Computed values

LiNbO3-type MgTiO3 in R3c, Ir substituting for Ti, 25% Ir / HSE06 / calculated widest gap near the Fermi level: 1.454 eV / calculated gap between filled and empty levels: 1.454 eV / net spin moment of the cell: 1 μB / largest spin moment on one atom: 0.571 μB [experiment: undoped MgTiO3 (geikielite, R-3): band gap = 3.7 eV]
trigonal Ga₆TeSe₅ in P3m1, neutral missing gallium atom (v_{Ga}) (site 5 of 6), 36-atom supercell / rVV10 / calculated widest gap near the Fermi level: 0.272 eV / calculated gap between filled and empty levels: 0.000 eV
K3Ag3As2 in R-3m, Si substituting for As, 1 in 8 / HSE06 / calculated widest gap near the Fermi level: 0.594 eV / net spin moment of the cell: 1 μB / largest spin moment on one atom: 0.172 μB
orthorhombic HfPb₁₁O₁₆ in C222 / WC / calculated widest gap near the Fermi level: 1.230 eV / calculated gap between filled and empty levels: 1.230 eV
alpha-cristobalite BeF2 in P41212 / HISS / calculated widest gap near the Fermi level: 11.46 eV / calculated gap between filled and empty levels: 11.46 eV
BeP2 in C2/c / GW (G₀W₀@r²SCAN) / calculated widest gap near the Fermi level: 1.609 eV / calculated gap between filled and empty levels: 1.609 eV
Ga7AlP7As in Cm, neutral P-on-Ga antisite (site 3 of 7), 32-atom cell / MGGAC / calculated widest gap near the Fermi level: 0.565 eV / calculated gap between filled and empty levels: 0.000 eV
tetragonal Ag₄Cl₃Br in I-42m, substitutional selenium impurity at the chlorine site (Se_{Cl}) (site 2 of 2), 1 out of 12 / r²SCAN+D3(BJ)-ATM / calculated widest gap near the Fermi level: 1.273 eV / calculated gap between filled and empty levels: 0.000 eV
orthorhombic Fr₂BeSe₂ in Ibam, substitutional copper impurity at the beryllium site (Cu_{Be}), 1 out of 6 / SCAN+rVV10 / calculated widest gap near the Fermi level: 1.537 eV / calculated gap between filled and empty levels: 0.414 eV
tetragonal Rb₂KVOF₅ in I4mm / PBEsol / calculated widest gap near the Fermi level: 3.318 eV / calculated gap between filled and empty levels: 0.876 eV
monoclinic LaY₂Lu₃O₉ in Cm, neutral native lanthanum interstitial (Laᵢ), 30-atom supercell / r2SCAN / calculated widest gap near the Fermi level: 2.736 eV / calculated gap between filled and empty levels: 0.000 eV
orthorhombic TiSi₃C₄ in Amm2 / HSE06 / calculated widest gap near the Fermi level: 2.390 eV / calculated gap between filled and empty levels: 2.390 eV
Sc4N2Te3 in Pnma, Ca substituting for Sc (9-fold site), 1 in 16 / HSE06 / calculated widest gap near the Fermi level: 1.679 eV / calculated gap between filled and empty levels: 0.000 eV
thortveitite-type Sc₂Si₂O₇, substitutional copper impurity at the silicon site (Cu_{Si}), Cu doping level: 16.7% / HSE06 / calculated widest gap near the Fermi level: 3.385 eV / calculated gap between filled and empty levels: 1.589 eV / net spin moment of the cell: 3 μB / largest spin moment on one atom: 1.124 μB
tetragonal MgCdZn₆S₈ in P-42m / evGW@r²SCAN / calculated widest gap near the Fermi level: 3.591 eV / calculated gap between filled and empty levels: 3.591 eV
rhombohedral Sc₆WO₁₂ in R-3 / DD-r²SCANH / calculated widest gap near the Fermi level: 5.095 eV / calculated gap between filled and empty levels: 5.095 eV